DFT results

Formula, Symmetry, Case, Functional, Remark, Result
Mg2Zn4Se3Te3, P3m1, -, DFT-r2SCAN, without LO-TO splitting, highest Γ-point phonon frequency 317 cm^-1
monoclinic Hf2ZrTiSe8, No. 12, -, rVV10, doubtful: the gap is so narrow that the bands may be crossed or inverted, calculated smallest direct gap 0.052 eV
orthorhombic Ca2Cu2Sn, No. 65, -, DFT (LDA), doubtful: it relaxed to a cell whose proportions differ from the given one's by over 8%, formation energy from the elements -0.33 eV/atom
BeZnSeTe, R3m, +3% uniaxial strain along [1-100], DFT-PBEsol, without LO-TO splitting, highest Γ-point phonon frequency 515 cm^-1
Cl3F, Cmc21, at 4 GPa, TASK, -, calculated VBM–CBM gap 3.07 eV
orthorhombic Ta3Mo, No. 71, -, EAM (force field), -, lowest zone-center optical phonon frequency (negative if imaginary) 92.51 cm^-1
rhombohedral Zr2VAl3, No. 166, "+2.4% uniaxial strain along [0001], other dimensions held", DFT-PBEsol, -, total magnetic moment per atom 0.07 μB per atom
RbScO2, P63/mmc, -, DFT-r2SCAN, -, lowest zone-center optical phonon frequency (negative if imaginary) 69.93 cm^-1
monoclinic Cs2OsO2F4, No. 12, -, SevenNet-l3i5 (machine-learned potential), -, lowest zone-center optical phonon frequency (negative if imaginary) 46.25 cm^-1
MgCd4S5, I-4, -, DFT-HSE06, -, calculated VBM–CBM gap 2.57 eV
monoclinic TaNb3BiN3, No. 8, -, DFT-PBEsol, -, θD from the mean sound velocity 373.6 K
monoclinic Ba3SrCd2S6, No. 8, -, DFT-r2SCAN, doubtful, direction-averaged hole mass mh (harmonic mean) 0.719 m_0